Calculations on a (10-1)-oriented TaSe3 surface in P21/m, no. 11 with rev-vdW-DF2 yield a vacuum work function of 5.2 eV.

With r2SCAN meta-GGA, we obtain for a (010)-oriented Zr3AlC surface in Cmcm, no. 63 a vacuum work function of 3.8 eV.

With r2SCAN meta-GGA, we obtain for a (103)-oriented Cu7Be surface in P4/mmm, no. 123 a vacuum work function of 4.8 eV.

With r2SCAN meta-GGA, we obtain for a (10-1)-oriented Sc6AsSe5 surface in C2/m, no. 12 a vacuum work function of 3.1 eV.

With r2SCAN meta-GGA, we obtain for a (0001)-oriented SnV6O12 surface in R-3, no. 148 a vacuum work function of 5.0 eV.

With r2SCAN+rVV10, we obtain for a (110)-oriented Ca3PdN surface in Pm-3m, no. 221 a vacuum work function of 2.7 eV.

With r2SCAN meta-GGA, we obtain for a (110)-oriented TaGa surface in P4/mmm, no. 123 a vacuum work function of 3.9 eV.

With r2SCAN meta-GGA, we obtain for a (110)-oriented La3SiCl3 surface in I4132, no. 214 a vacuum work function of 2.5 eV.

Calculations on a (10-13)-oriented YAg2Zn3 surface in P6/mmm, no. 191 with r2SCAN meta-GGA yield a vacuum work function of 4.0 eV.

With r2SCAN meta-GGA, we obtain for the (110) surface of Fe4Al3Si in P4/mmm a vacuum work function of 4.6 eV.

With r2SCAN meta-GGA, we obtain for the (110) surface of CaNi4Sn2 in I4/mcm (no spin) a vacuum work function of 2.9 eV.

Calculations on a (01-15)-oriented InSnO2 surface in R-3m, no. 166 with r2SCAN meta-GGA yield a vacuum work function of 4.2 eV.